Q: What does OFR2 give for ordered Zr0.5Ti0.5Co (Fm-3m)?
A: The net magnetic moment μ is 0.5 μB/atom.

Q: What does PBE+U give for Mn2Co2Nb2O9 (P1)?
A: The net magnetic moment μ is 0.0 μB/atom.